orthorhombic NaLi2MnO4 (Pmn2_1), neutral Mn vacancy (V_{Mn})
functional: r2SCAN+U
change in total supercell magnetisation on introducing a vacancy: -3 Bohr magnetons

Hg3TeS2 (Cc)
functional: HSE
calculated E_g^dir: 0.09 eV
calculated SOC-corrected band gap: 0.00 eV
density: 7.62 g/cc
ΔE vs. competing phases: 20 meV per atom

monoclinic PrZnAl (C2/m), (11-2) slab
functional: r²SCAN
surface energy: 1.1 J m-2

BaMnO4 (Pnma)
functional: r2SCAN+rVV10
G-modulus: 18 GPa
modulus of elasticity in tension: 49 GPa

V5Se4 (I4/m), no spin
functional: r²SCAN
average volume per atom: 16 Å³/atom

tetragonal CaZnBi2 (I4/mmm), (105) slab
functional: RPBE
adsorption energy of atomic hydrogen at the GGA-RPBE level: 0.10 eV

orthorhombic CdGaAsS (Pca2_1)
functional: r2SCAN+rVV10
average volume per atom: 24 Å³/atom

Tb5Ge3C (P63/mcm), (11-20) surface
functional: r²SCAN
surface energy: 1.2 J m-2

trigonal Pt2AlTe6 (P-31m), (0001) slab
functional: r2SCAN+D4
surface energy: 0.2 J m-2

monoclinic Zr2TiGeO8 (P2)
functional: r²SCAN
calculated energy band gap: 3.0 eV

triclinic PdHf14ZrO32 (P1), (-311) slab
functional: r²SCAN
remark: may be polar
surface energy: 1.4 J m-2

Ag3In2 (P-3m1), (20-21) surface
functional: r²SCAN
surface energy: 0.8 J m-2

monoclinic BaPt5Si12 (C2/m)
functional: r²SCAN
G-modulus: 71 GPa
modulus of elasticity in tension: 183 GPa

tetragonal Ag2BeSiSe4 (I-4)
functional: HSE
calculated energy band gap: 2.5 eV

orthorhombic NbGaSi (Cmcm), (111) slab
functional: r²SCAN
E_vac − E_F: 4.3 eV

orthorhombic Sr2ScGaO5
functional: a fit to the RPA's screening (on r2SCAN's bands)
screening wave vector: 1.39 Å⁻¹